First-principles data

Cu-Al compound CuAl2 in I4/mcm, no. 140, C_i-N_i defect pair, θ phase structure, 96-site supercell / RPBE on rescaled r2SCAN geometries (remark: not checked against measurements) / binding energy Eb in the most energetically favorable arrangement identified (positive values indicate attraction) 0.213 eV
ring fragment cyclo[CH2CH2CH2CH2CH2CH2] adsorbed on the Al-terminated Al3Ti(110) facet / optB88-vdW//rev-vdW-DF2 (remark: the same calculation in rev-vdW-DF2 missed its lab check) / E_ads (negative if bound) -0.50 eV / E_f (vs. CH4(g), H2(g)) 3.32 eV
interstitial H near the interface of HfO2 on Si(001), 3.7 Å into the Si from interface 1, the upper (001) face of Si against HfO2, bonded to 2 Si at charge +1, bonded to 1 Si at charge -1 / HISS (remark: one site in one model; shallow levels aren't counted; its depth differs with its charge) / stable charge state q for EF = EV (Si) 1 e / equilibrium charge state at EF = EC in Si -1 e
gaseous IrH2Cl, name: chlorodihydridoiridium / ωB97X-D3(BJ) / Hirshfeld charge on Ir 0.19 e / Hirshfeld partial charge on each hydrogen atom -0.01 e / Hirshfeld charge on Cl -0.17 e
an adatom of In on free-standing monolayer 1T-HfS2 / dielectric-dependent range-separated hybrid r2SCAN (remark: a shallow level, mostly set by the cell's size; depends on the cell's size; such values missed their lab check) / (+1/0) donor level above the valence band 2.36 eV / (+1/0) donor level below the conduction band 0.70 eV / Fermi-level position of the +1/0 charge-state transition, with the vacuum level as zero -5.14 eV
thermal RhSi ALD (pulse order: RhH(PF3)4 → SiH4 → H2, substrate: Si-terminated RhSi(011), prototype: MnP, axes: b < a < c), doses: 10 Pa for 2 s then 100 Pa for 10 s then 100 Pa for 10 s, with 5 s purges / a mean-field microkinetic model on optB88-vdW//rev-vdW-DF2 (worse than guessing on published processes) (remark: this model missed its lab check; growth from the precursor alone may be false; some by-products' volatility is assumed; no growth of RhSi, with solid SiP favoured; that may be false, as this functional puts deposition too far uphill) / net Rh GPC at 100 °C 0.00 atoms/nm² / net Si GPC at 100 °C 0.00 atoms/nm²
the gas-phase dissociation PI3 → PI2 + I / PBE0-D3(BJ)//ωB97X-D3(BJ) (remark: not checked against measurements) / bond strength (BDE, 0 K) 1.89 eV
zinc-blende ZnS(110) with 1 ML of H2S (one per surface Zn), one-third dissociated into SH and H, band of the wag of SH2 bonded to Zn (mixed with the bend of SH bonded to Zn; rock of SH2 bonded to Zn; the higher in wavenumber of 2 such; one mode per cell), 1.2 nm² cell / DFT-PBEsol (remark: not checked against measurements) / out-of-plane IR intensity per cell 0.0 km/mol
surface reaction RhO(acac)(ads) → Rh(acac)(ads) + O(ads) on Rh(211), acac: acetylacetonate / RPBE//rev-vdW-DF2 / energy barrier for the surface reaction from the adsorbed initial state 0.35 eV
H/Si(111) surface, H-covered everywhere but the reaction site, reaction PH3(g) → PH2* + H* (dissociative adsorption) at two neighbouring top atoms (bare Si and bare Si), 1.15 nm² cell / r2SCAN+rVV10 (remark: this method missed its lab check on barriers) / activation energy with respect to the adsorbed reactant 0.09 eV / ETS − E(separated reactants) -0.94 eV / backward reaction barrier 1.68 eV
Sn–N bond cleavage in Sn(OH)3-NHSn(OH)3 (a cluster model of an oxidized tin nitride surface) by HF2⁻ in aqueous solution, 3 further explicit waters, etchant at 1 mol/L, a path on which the metal first binds the new group / PBE0-D3(BJ)/SMD//B3LYP-D4 (remark: this method missed its lab check; includes the metal's uptake of water; the metal may hold too few waters; forms with a further bridge, which can be much lower, were left out) / ΔG(separated reactants → product complex) at 25 °C -117.2 kJ mol⁻¹
freestanding (011)-oriented ZrO2 thin film 8 cation layers thick, cut from the ferroelectric orthorhombic Pca2_1 phase, polar axis c, with 3 × (O replaced by NH) on each face per 38 Å² cell / r2SCAN+rVV10 (remark: not checked against measurements; it may have no barrier to the lower form; only metastable) / mean bond length of N bound to 4 cations (inside the film) 2.17 Å / mean Bader charge of N bound to 4 cations (inside the film) -1.69 e